Calculated properties

C6H12Cl2MnN4O2 (space group P21/c, monoclinic) by r2SCAN+rVV10 => largest spin moment within a sphere 4.23 μB, mean spin splitting in the top 1 eV of filled states 0.001 eV, mean spin splitting in the bottom 1 eV of empty states 0.010 eV, best other order less best altermagnet 0.0 meV per magnetic atom
SnPaAc2N5 (space group Cmc21, orthorhombic) by r²SCAN => energy of formation -1.21 eV/atom